Formula, Space group, measured, Method, Remark, E_f [eV atom⁻¹]
Ca3Lu4O9, R32, -, LDA, doubtful: it includes the strain energy of another functional's geometry, -3.61
MgCuZn2, I4/mmm, -, HSE, -, -0.06
Ca2RuNi2, Immm, -, r²SCAN, -, -0.02
NbNi2, I4/mmm, -, MS2, doubtful: it includes the strain energy of another functional's geometry, -0.21
InVO4-I, -, -, HSE, -, -2.11
In6PAs5, C222, -, GGA-PBEsol, -, -0.20
ZrTeHCl, R3m, -, SevenNet-0+D3(BJ) (machine-learned potential), -, -1.13
Rh2CdZn3, Cmmm, -, MS0, -, -0.26
RbCd4P2As, R-3m, -, HSE, -, -0.29
K5AgO2Po, P4/mmm, -, r²SCAN+D3(BJ)-ATM, -, -1.13
SnB2TiO6, R-3, -, r²SCAN+rVV10, -, -2.55
Ag2SiSe3, Cmc2_1, -, HSE, -, -0.36
ScAl2N3, I-4m2, -, GGA-PBEsol, -, -1.49
Cu4Pt, C2/m, -, r²SCAN, -, -0.11
Ti6GaSi, P-6m2, -, WC, doubtful: it includes the strain energy of another functional's geometry, -0.42
Sc3GaAl2N6, P3m1, -, r²SCAN+SOC, -, -1.51
BeHgMg2Se4, R3m, -, r²SCAN, -, -0.95
ScVO3, R3c, -, GGA-PBEsol, -, -2.94
Rh2PdGa, I4/mmm, -, r²SCAN+D3(BJ), -, -0.30
BaLaF5, C2/c, -, LDA, doubtful: it includes the strain energy of another functional's geometry, -4.24
TaAg2Al3, P4mm, -, HSE, -, -0.01
SrMg2P2, P-3m1, -, GGA-PBEsol, -, -0.98
Sn3TeSeI2, Cm, -, HSE, -, -0.44
CsCl-type CsBr, -, "formation enthalpy -97.5 kcal/mol (single crystal, 298 K)", RPA@r²SCAN, -, -2.15
NaAg3ZrSe4, P-43m, -, r²SCAN+D3(BJ)-ATM, doubtful: it includes the strain energy of another functional's geometry, -0.80
CaPdAg4, F-43m, -, vdW-DF2, -, -0.27
TiPd5, Cmmm, -, r²SCAN, -, -0.50
Na2Fe2OSe2, I4/mmm, -, HSE, -, -1.20
Zn4SSe2Te, P4/mmm, -, r²SCAN, -, -0.46
BaCaZn2Pb2, P-3m1, -, HSE, -, -0.48
Rb4PbP2, R-3m, -, BEEF-vdW, -, -0.11
YTlGeCl6, P312, -, SevenNet-l3i5 (machine-learned potential), -, -1.56